Calculated properties

AsInS2 [C2/m, #12] was studied in r2SCAN, where its formation energy equals -0.46 eV/atom.
Y2Au3Si [Pmm2] was studied in PBEsol, where its formation energy equals -0.85 eV/atom.